DFT results

With DD-PBE0 on HSE06 geometries, we obtain for Ge on Al's site next to a vacancy of Al in wurtzite AlN [P63mc] (charge 0, spin 1, about C1 symmetry, nucleus: Al with 4 N at 1.87 to 1.89 Å, 1.87 Å from the atom with the most spin, the lower in isotropic coupling's size of 2 such) (remark: the isotropic part lacks core polarization) a ²⁷Al isotropic hyperfine coupling constant of -13.6 MHz and an axial part b of the aluminum-27 hyperfine interaction (A∥ = A_iso + 2b) of 0.64 MHz.

With r2SCAN on HSE06 geometries, we obtain for a pair made of C replacing O and Ga replacing Al in α-Al₂O₃ [#167] (charge -1, spin 1/2, about C1 symmetry, nucleus: Al with 5 O at 1.87 to 2.08 Å and 1 C at 1.97 Å, 1.97 Å from the atom with the most spin) (remark: the isotropic part lacks core polarization) a ²⁷Al isotropic hyperfine coupling constant of 74.7 MHz and an axial part b of the aluminum-27 hyperfine interaction (A∥ = A_iso + 2b) of 7.82 MHz.